HSE06-D3//r²SCAN+rVV10 run on O₂(ads) on β-Si₃N₄(101̄0), surface termination 4.5 NH₂/nm² + 4.5 NH/nm², non-dissociative adsorption, θ = 0.76 nm⁻² (remark: not checked against measurements; at best metastable, as a reacted form is lower in r2SCAN+rVV10) finished: E_slab+ads − E_slab − E_ads,free = -0.14 eV
RPBE//rev-vdW-DF2 run on Rh(CH2CHCH2)(CO)2 adsorbed on Si-terminated MnP-type RhSi(011) (axes b < a < c) precovered with 3.8 CH2CHCH2 per nm², slab cell with a surface area of 1.58 nm² (remark: the same calculation in rev-vdW-DF2 missed its lab check on clean surfaces; the layer has a lower arrangement that the search missed) finished: chemisorption or physisorption energy (negative if bound) = 1.12 eV, ΔE_ads relative to the clean surface (positive = weaker adsorption) = 2.16 eV
rev-vdW-DF2 run on AlH₃(N(CH₃)₃) adsorbed on the (0001) surface of ruthenium precovered with 5.9 Cl per nm², slab cell with a surface area of 1.02 nm² (remark: this method missed its lab check on clean surfaces) finished: chemisorption or physisorption energy (negative if bound) = -3.48 eV
optB88-vdW//rev-vdW-DF2 run on AlH(N(CH3)2)2 adsorbed on Al-terminated D023-ZrAl3(110) (remark: the same calculation in rev-vdW-DF2 missed its lab check) finished: chemisorption or physisorption energy (negative if bound) = -3.02 eV, reaction energy to form it from solid aluminum and gaseous CH₄, NH₃ and H₂ = 0.35 eV
RPBE run on O₂ on clean Ni(100), non-dissociative adsorption, θ = 1.04 nm⁻² (remark: the same calculation in r2SCAN+rVV10 missed its lab check; at best metastable, as a reacted form is lower in r2SCAN+rVV10) finished: E_slab+ads − E_slab − E_ads,free = -0.41 eV
RPBE//rev-vdW-DF2 run on Ni(dmap)2 adsorbed on Al/Ni-terminated NiAl(110) precovered with 1.2 dmap per nm², 1.64 nm² cell, dmap: 1-dimethylamino-2-propoxide (remark: the same calculation in rev-vdW-DF2 missed its lab check on clean surfaces; the layer has a lower arrangement that the search missed; the search may have missed a lower arrangement of the layer) finished: chemisorption or physisorption energy (negative if bound) = 0.93 eV, ΔE_ads relative to the clean surface (positive = weaker adsorption) = 1.22 eV
RPBE-D3//r²SCAN+rVV10 run on C₂H₄ adsorbed on α-cristobalite SiO₂(101) with 4.9 F per nm², non-dissociative adsorption, θ = 0.61 nm⁻² (remark: not checked against measurements) finished: E_slab+ads − E_slab − E_ads,free = -0.24 eV
r²SCAN+rVV10//rev-vdW-DF2 run on Co(CO)₃(NO) adsorbate on the CoAl(110) slab with mixed Al–Co termination and a pre-existing adlayer of 2.2 CH₃CH(CH₂)CH₃ units per nm², slab cell with a surface area of 0.91 nm² (remark: the same calculation in rev-vdW-DF2 missed its lab check on clean surfaces; an adsorbed state may be short-lived; it may split as it lands; the slab's lower magnetic state isn't used) finished: chemisorption or physisorption energy (negative if bound) = -3.37 eV
rev-vdW-DF2 run on SiH₂I₂ on silicon-terminated tetragonal WSi₂(112) with a pre-existing CH coverage of 6.4 per nm², slab cell with a surface area of 1.24 nm² (remark: this method missed its lab check on clean surfaces; the surface itself rearranges) finished: chemisorption or physisorption energy (negative if bound) = -0.61 eV, ΔE_ads relative to the clean surface (positive = weaker adsorption) = 0.02 eV
r²SCAN+rVV10//rev-vdW-DF2 run on Ir(hfac)(CO)2 adsorbed on Ir(211) precovered with 2.2 Si per nm², 1.82 nm² cell, hfac: hexafluoroacetylacetonate (remark: the same calculation in rev-vdW-DF2 missed its lab check on clean surfaces) finished: chemisorption or physisorption energy (negative if bound) = -4.17 eV
RPBE//rev-vdW-DF2 run on N₂H₄ on Mo(321) at an initial Cp coverage of 2.4 nm⁻², slab cell with a surface area of 1.67 nm² (remark: the same calculation in rev-vdW-DF2 missed its lab check on clean surfaces; the layer has a lower arrangement that the search missed) finished: chemisorption or physisorption energy (negative if bound) = -0.50 eV
optB88-vdW//rev-vdW-DF2 run on Ru(CO)₅ adsorbed on the Al-terminated RuAl(100) surface pre-covered by 16.1 H nm⁻², slab cell with a surface area of 1.61 nm² (remark: the same calculation in rev-vdW-DF2 missed its lab check on clean surfaces) finished: chemisorption or physisorption energy (negative if bound) = -2.53 eV, ΔE_ads relative to the clean surface (positive = weaker adsorption) = -0.38 eV